DFT results

Compound & System & Theory & Remark & Result \\
\hline
exchange reaction MoCl$_{4}$(g) + AlH$_{3}$(g) → MoHCl$_{3}$(g) + AlH$_{2}$Cl(g) & - & CCSD(T)//ωB97X-D3(BJ) & not checked against measurements & ΔH$_{r}$(T = 298 K) -63.1 kJ/mol \\
gas-phase reaction Cu(acac)2 + NH3 → Cu(NH2)(acac) + Hacac & acac: acetylacetonato & ωB97M-V//PBE0-D3(BJ) & not checked against measurements & 298 K reaction enthalpy 108.4 kJ/mol; ΔG (298 K, 1 bar) 92 kJ/mol; ΔG (500 K, 1 bar) 80 kJ/mol; ΔG (700 K, 1 bar) 67 kJ/mol \\
the gas-phase protolysis GeH4 + HCl → GeH3Cl + H2 & - & ωB97M-V//ωB97X-D3(BJ) & - & ΔH$_{r}$(T = 298 K) -53.2 kJ/mol; ΔG$_{r}$ at 1 bar and 100 °C -49.7 kJ/mol; ΔG$_{r}$ at 1 bar and 200 °C -49.1 kJ/mol; ΔG$_{r}$ at 1 bar and 300 °C -48.7 kJ/mol; ΔG$_{r}$ at 1 bar and 400 °C -48.4 kJ/mol \\
gas-phase reaction HfH4 + HF → HfH3F + H2 & - & PBE0-D3(BJ) & - & 298 K reaction enthalpy -239.0 kJ/mol; ΔS of reaction at T = 298 K and p = 1 bar -9 J/(mol K) \\
gas-phase reaction Sc(N(CH3)2)3 → Sc(N(CH3)2)2 + N(CH3)2 & - & PBE0-D3(BJ) & not checked against measurements & ΔH$_{r}$(T = 298 K) 346.4 kJ/mol; molar reaction entropy at 298 K, 1 bar 193 J/(mol K) \\
gas-phase reaction Cu(hfac)(vtms) + H2 → CuH(vtms) + Hhfac & hfac: hexafluoroacetylacetonato, vtms: vinyltrimethylsilane & r2SCAN-D4//PBE0-D3(BJ) & not checked against measurements & 298 K reaction enthalpy 184.0 kJ/mol \\
gas-phase reaction Si(OEt)4 + H2O → Si(OH)(OEt)3 + EtOH & - & CCSD(T)//PBE0-D3(BJ) & not checked against measurements & 298 K reaction enthalpy 7.5 kJ/mol \\
gas-phase reaction WCl5 + C6H5OH → W(OC6H5)Cl4 + HCl & second reactant: a molecular model of a phenolic hydroxyl; surface modeled: an oxidised carbon mask, or a resist & r2SCAN-D4//ωB97X-D3(BJ) & not checked against measurements; strong spin-orbit coupling is left out & ΔH$_{r}$(T = 298 K) -25.6 kJ/mol \\
gas-phase reaction CHCCHO → CHCCO + H & - & ωB97M(2)//PBE0-D3(BJ) & - & ΔH$_{r}$(T = 298 K) 375.6 kJ/mol \\
the gas-phase reaction SiH3OCH(CH3)2 → SiH3OCHCH3 + CH3 & - & ωB97M(2)//PBE0-D3(BJ) & not checked against measurements & ΔH$_{r}$(T = 298 K) 368.9 kJ/mol \\
exchange reaction MoCl$_{5}$(g) + Zn(C$_{2}$H$_{5}$)$_{2}$(g) → Mo(C$_{2}$H$_{5}$)Cl$_{4}$(g) + Zn(C$_{2}$H$_{5}$)Cl(g) & - & PBE0-D3(BJ)//ωB97X-D3(BJ) & not checked against measurements & ΔH$_{r}$(T = 298 K) -101.7 kJ/mol \\
the gas-phase reaction AlH2(acac) → AlH(acac) + H & acac: acetylacetonate & CCSD(T)//PBE0-D3(BJ) & not checked against measurements & ΔH$_{r}$(T = 298 K) 338.7 kJ/mol \\